Computed values

low-density amorphous InGaZnO₄ (5.24 g/cm³), O atom (bonded to 1 Ga and 3 Zn; 3.49 Å from the defect) at interstitial H (charge +1; as a hydroxyl; nearest metals Ga at 2.3 Å, Zn at 2.6 Å, In at 2.6 Å, Zn at 3.1 Å and Zn at 3.4 Å); r2SCAN (remark: not checked against measurements; a learned potential made the glass; without the cell's charged background, about 0.2 eV higher per unit of positive charge; with the core hole its sign may differ); initial-state oxygen 1s core-electron binding energy minus its mean value in the film without defects 0.05 eV; initial-state oxygen 1s core-electron binding energy minus that of the same atom without the defect 0.19 eV
a-InGaZnO (In:Ga:Zn = 5:1:6), O atom (bonded to 1 In and 3 Zn; 3.57 Å from the defect) at an O vacancy holding two H (charge +2; as one H on metal and a hydroxyl; the missing O was bonded to 2 In and 1 Ga; nearest metals Ga at 1.7 Å, In at 2.1 Å, Zn at 3.2 Å, In at 3.3 Å and Zn at 3.4 Å); r2SCAN (remark: not checked against measurements; a learned potential made the glass; without the cell's charged background, about 0.2 eV higher per unit of positive charge; with the core hole its sign may differ); initial-state oxygen 1s core-electron binding energy minus its mean value in the film without defects 0.18 eV; initial-state oxygen 1s core-electron binding energy minus that of the same atom without the defect 0.12 eV
non-crystalline Ga₂O₃, O atom (bonded to 4 Ga; 2.95 Å from the defect) at an O vacancy holding one H (charge +1; as H on metal; the missing O was bonded to 3 Ga; nearest metals Ga at 1.7 Å, Ga at 1.9 Å, Ga at 2.5 Å, Ga at 3.1 Å and Ga at 3.5 Å); r2SCAN (remark: not checked against measurements; a learned potential made the glass; without the cell's charged background, about 0.2 eV higher per unit of positive charge; with the core hole its sign may differ); initial-state oxygen 1s core-electron binding energy minus its mean value in the film without defects 0.90 eV; initial-state oxygen 1s core-electron binding energy minus that of the same atom without the defect 0.30 eV